Simulation summary

At the phonons alone in r²SCAN, at 300 K level, SrGaSn (space group No. 156) shows a mean free path of electrons at 300 K in r2SCAN of 3.4 nm.

At the phonons alone in r²SCAN, at 300 K level, Sn4Sb3 (space group R-3m) shows a mean free path of electrons at 300 K in r2SCAN of 10.5 nm.

According to phonons alone in r²SCAN, at 300 K, Dy₂RhAg (space group No. 225) has a mean free path of electrons at 300 K in r2SCAN of 7.5 nm.

According to phonons alone in r²SCAN, at 300 K, W₂Tc₅Ge₂ (space group No. 139) has a mean free path of electrons at 300 K in r2SCAN of 4.3 nm.

According to phonons alone in r²SCAN, at 300 K, Ni₃GeTe₂ (space group No. 194) has a mean free path of electrons at 300 K in r2SCAN of 5.4 nm.

According to phonons alone in r²SCAN, at 300 K, Sc₄MgAg₃ (space group No. 47) has a mean free path of electrons at 300 K in r2SCAN of 4.0 nm.

At the phonons alone in r²SCAN, at 300 K level, Ti5B4C3 (space group P-3m1) shows a mean free path of electrons at 300 K in r2SCAN of 32.1 nm.

According to phonons alone in r²SCAN, at 300 K, K₃Au₂ (space group No. 136) has a mean free path of electrons at 300 K in r2SCAN of 10.5 nm.

At the phonons alone in r²SCAN, at 300 K level, DyAlB4 (space group P6/mmm) shows a mean free path of electrons at 300 K in r2SCAN of 9.7 nm.

At the phonons alone in r²SCAN, at 300 K level, Zr3BSe2 (space group P63/mmc) shows a mean free path of electrons at 300 K in r2SCAN of 9.3 nm.

At the phonons alone in r²SCAN, at 300 K level, CaPt₂AuB (space group No. 99) shows a mean free path of electrons at 300 K in r2SCAN of 35.5 nm.

According to phonons alone in r²SCAN, at 300 K, Lu₃Sc₄MgIr₈ (space group No. 47) has a mean free path of electrons at 300 K in r2SCAN of 85.9 nm.

At the phonons alone in r²SCAN, at 300 K level, LiAgSb (space group F-43m) shows a mean free path of electrons at 300 K in r2SCAN of 9.8 nm.

According to phonons alone in r²SCAN, at 300 K, ScZr₄B₄C₃ (space group No. 164) has a mean free path of electrons at 300 K in r2SCAN of 14.7 nm.

At the phonons alone in r²SCAN, at 300 K level, ScWC₂ (space group No. 166) shows a mean free path of electrons at 300 K in r2SCAN of 1.6 nm.

According to phonons alone in r²SCAN, at 300 K, Ti₂Zn₂N (space group No. 164) has a mean free path of electrons at 300 K in r2SCAN of 6.4 nm.

At the phonons alone in r²SCAN, at 300 K level, Mg2AgB3 (space group P-3m1) shows a mean free path of electrons at 300 K in r2SCAN of 16.3 nm.

According to phonons alone in r²SCAN, at 300 K, Ag₇TlSe (space group No. 129) has a mean free path of electrons at 300 K in r2SCAN of 18.7 nm.

According to phonons alone in r²SCAN, at 300 K, CoRhSi₄ (space group No. 141) has a mean free path of electrons at 300 K in r2SCAN of 6.6 nm.

According to phonons alone in r²SCAN, at 300 K, CaTaN₂ (space group No. 166) has a mean free path of electrons at 300 K in r2SCAN of 1.9 nm.

At the phonons alone in r²SCAN, at 300 K level, NbB₂ (niobium diboride) (space group No. 141) shows a mean free path of electrons at 300 K in r2SCAN of 7.1 nm.

According to phonons alone in r²SCAN, at 300 K, CaCuZn₂ (space group No. 63) has a mean free path of electrons at 300 K in r2SCAN of 8.8 nm.

According to phonons alone in r²SCAN, at 300 K, SrRhGa₂Al₄ (space group No. 123) has a mean free path of electrons at 300 K in r2SCAN of 13.3 nm.

At the phonons alone in r²SCAN, at 300 K level, Hf8Tl3PbC4 (space group Pmm2) shows a mean free path of electrons at 300 K in r2SCAN of 17.0 nm.

According to phonons alone in r²SCAN, at 300 K, Sr2AgO3 (space group Immm) has a mean free path of electrons at 300 K in r2SCAN of 11.5 nm.

According to phonons alone in r²SCAN, at 300 K, Hf₃Be₂C₄ (space group No. 166) has a mean free path of electrons at 300 K in r2SCAN of 21.5 nm.

At the phonons alone in r²SCAN, at 300 K level, RhSn (space group P-62m) shows a mean free path of electrons at 300 K in r2SCAN of 26.0 nm.

At the phonons alone in r²SCAN, at 300 K level, Ti₇Cd₃C₄ (space group No. 166) shows a mean free path of electrons at 300 K in r2SCAN of 7.1 nm.

At the phonons alone in r²SCAN, at 300 K level, Ru₃OsSi₄ (space group No. 229) shows a mean free path of electrons at 300 K in r2SCAN of 40.2 nm.

At the phonons alone in r²SCAN, at 300 K level, Ba₂Au₃Ga₅ (space group No. 72) shows a mean free path of electrons at 300 K in r2SCAN of 4.0 nm.

At the phonons alone in r²SCAN, at 300 K level, Ti5HgB8 (space group P-6m2) shows a mean free path of electrons at 300 K in r2SCAN of 22.5 nm.

According to phonons alone in r²SCAN, at 300 K, CsZn₂As₂ (space group No. 139) has a mean free path of electrons at 300 K in r2SCAN of 8.3 nm.